Calculated properties

r²SCAN + spin-orbit coupling run on Bi6ZnO16S2 [C2] finished: valence-band spin splitting = 5 meV, spin-orbit-induced spin splitting in the conduction band = 80 meV, linear spin-splitting coefficient of the conduction band = 0.51 eV Å
r2SCAN run on Ni16Ti7Sc6 [Fm-3m] finished: interstitial electron count per f.u. = 0.39
r2SCAN run on AuPtCa2N [P4/mmm] finished: V/N = 19.2 A^3/atom
r²SCAN+U run on FeCuLa2O6 [P21/c] finished: main component Vzz of the EFG tensor at La = -10.1 ×10²¹ V/m², EFG asymmetry parameter η at the La site = 0.21, La quadrupolar coupling constant CQ (absolute value) = 50.3 MHz, highest La NQR frequency = 10.7 MHz, main component Vzz of the EFG tensor at Cu = 0.41 ×10²¹ V/m², EFG asymmetry parameter η at the Cu site = 0.40
r²SCAN+rVV10 run on Bi2In2Y5 [Cmce] finished: Y 4d partial density of states at the Fermi level per eV per Y atom = 0.64, In 5s partial density of states at the Fermi level per eV per In atom = 0.006, In 5p partial density of states at the Fermi level per eV per In atom = 0.079, Bi 6s partial density of states at the Fermi level per eV per Bi atom = 0.004, Bi 6p partial density of states at the Fermi level per eV per Bi atom = 0.027
r²SCAN+rVV10 run on Ba3SeF3 [R-3] finished: hydrostatic pressure coefficient of the energy gap = -16.7 meV/GPa, calculated slope of Eg versus the natural logarithm of volume = 0.69 eV, calculated rate of change of the minimum vertical gap with the natural logarithm of volume = 0.69 eV, bulk modulus −V(∂P/∂V) = 41.4 GPa
r2SCAN run on CrRh4Pt4 [I4/mmm] finished: bulk modulus = 250 GPa
r2SCAN run on SrHAsO4·H2O [Pbca] finished: bulk modulus = 56 GPa